DFT results

amorphous HfO2 with 6.7 OH per nm², surface O atom (bonded to 2 Hf; accepting an H bond from N; 1.3 Å below the adsorbate-free surface's top heavy atom) beside reacted Al(NMe2)3 (turned into C6H19AlN3 (with H from the slab, on Hf and O)), coverage 0.84 per nm² | r²SCAN ΔSCF on r²SCAN+rVV10 geometries (remark: its lab check passed, but had no case like this; one small patch, and a learned potential made the glass; other products may be lower) | EB(O 1s) (adsorbate-free surface E_vac = 0, calibrated to one experimental line): 534.31 eV | EB(O 1s) − EB(substrate O 1s): -0.04 eV | initial-state term of ΔEB(O 1s) relative to the substrate line: -0.09 eV | O 1s final-state shift vs. the substrate line: 0.05 eV
reaction AlH2(iPr-amd)* → AlH(iPr-amd)* + H* on Al-terminated Ni2Al3(10-11), iPr-amd: N,N'-diisopropylacetamidinate | optB88-vdW//rev-vdW-DF2 (remark: the same calculation in rev-vdW-DF2 missed its lab check) | reaction barrier measured from the adsorbed reactant: 0.52 eV | transition-state energy relative to the gas-phase reactant: -1.75 eV
reaction HCl* + O* → OH* + Cl* on Rh(100) | harmonic transition-state theory on rev-vdW-DF2 (remark: this method missed its lab check on barriers; no saddle, as the path falls straight to the products; a reactant or product has no intact minimum) | base-10 logarithm of the per-site reverse rate constant in s⁻¹ at 300 °C and unit coverages: -0.9
polar orthorhombic (Pca21) HfO2 with Be on 3.12% of the cation sites and compensating vacancies on 1.56% of the O sites, (111) film at +2% biaxial strain, one quasi-random Hf31BeO63 cell, uniform polarization reversal with the polar and spacer layers swapping roles | HSE06 on r²SCAN+rVV10 geometries (remark: another path to the same state is lower) | calculated electronic band gap (at the transition state): 5.56 eV
α-cristobalite SiO2(101) with a single-silanol surface concentration of 4.9 × 10¹⁴ cm⁻², reaction O-W(NtBu)2(NMe2)* → O-WH(NtBu)2* + MeN=CH2 (β-hydride elimination; following O-H* + W(NtBu)2(NMe2)2 → O-W(NtBu)2(NMe2)* + HNMe2; the grafted W is bonded to one O of the surface), 1.63 nm² surface cell | r²SCAN+rVV10 | TS bond length of the new W-H bond: 1.83 Å | TS bond length of the scissile C-H bond: 2.09 Å | TS bond length of the scissile W-N bond: 2.20 Å | lower limit of the transition-state imaginary vibrational frequency: 306 cm⁻¹
reaction Si(CH3)(OC(CH3)(CHC(CH3)(O)))* → acac* + SiCH3* on Pt(111), acac: acetylacetonate | rev-vdW-DF2 (remark: this method missed its lab check) | reaction barrier measured from the adsorbed reactant: 0.96 eV
amorphous gallium zinc oxide with an atomic Ga:Zn ratio of 2:1, O atom (bonded to 3 Ga; 2.45 Å from the defect) at an O vacancy holding one H (charge -1; as H on metal; the missing O was bonded to 3 Ga; nearest metals Ga at 1.5 Å, Ga at 1.7 Å, Ga at 2.1 Å, Zn at 3.6 Å and Ga at 3.6 Å) | r2SCAN (remark: such values missed their lab check; a learned potential made the glass; metals trap two of the electrons) | electric quadrupole coupling constant C_Q of the O-17 nucleus: 5.24 MHz | η (EFG): 0.59
heavily doped InGaZnO4 (R3m) in which 1.4×10²¹ lead atoms per cm³ replace 11.1% of the indium atoms, crystalline, separate Ga and Zn layers, periodic dopants (q = 0), undoped r2SCAN cell, w/o SOC | r2SCAN (remark: not checked against measurements; its carriers are neither clearly free nor bound; the conduction band edge is ill-defined) | doping-induced conduction band edge shift ΔEc for the lowest split level (majority spin): -0.754 eV | spectral weight of the lowest CBM-derived majority-spin level: 59 % | majority-spin energy shift due to doping of the second-lowest-lying level of the split conduction band bottom: 0.770 eV | share of spectral weight in the second-lowest sublevel of the split CBM, majority spin: 40 %
O vacancy near the interface of amorphous Al2O3 on bixbyite In2O3(001), z = 3.0 Å into a-Al2O3 (z = 0 at interface 1), bonding neighbors: 3 Al | HSE06 (remark: one site in one model; not converged with the cell's size; a lower structure may be missing; this method missed its lab check) | effective electron correlation energy, U_eff, of the defect in charge state +1: -2.55 eV
rutile TiO2 (P42/mnm), Pd on Ti's site, charge -2, spin 1, about D2h symmetry, nucleus: O with 3 Ti at 1.95 to 1.96 Å, 4.55 Å from the atom with the most spin, mean of 2 alike | r²SCAN on HSE06 geometries | ¹⁷O quadrupole coupling constant: 1.15 MHz | net unpaired spin inside the atomic Voronoi polyhedron: 0.005 electrons
clean GaN(0001)-2×2 with Ga adatoms, reaction NH2N(CH3)2(g) → NH2* + N(CH3)2* (dissociative adsorption; NH2 goes to the Ga rest atom and N(CH3)2 to the Ga adatom) at an adatom and the nearest rest atom (bare Ga and bare Ga), 1.05 nm² cell | r²SCAN+rVV10 | zero-point energy correction to the activation energy from the adsorbed state: -0.09 eV | zero-point correction to ETS, with the separated reactants as the zero of energy: -0.03 eV | zero-point energy correction to the adsorption energy before reaction: 0.06 eV | zero-point energy correction to the reaction energy from the separated reactants to the product: -0.01 eV
surface reaction MoF6_ads → MoF5_ads + F_ads on Mo(321) with 10.8 × 10¹⁴ cm⁻² of preadsorbed F, 1.11 nm² surface supercell | r²SCAN+rVV10//rev-vdW-DF2 (remark: the same calculation in rev-vdW-DF2 missed its lab check on clean surfaces' barriers; any barrier to entering the layer is left out) | transition-state energy relative to the gas-phase reactant: -1.31 eV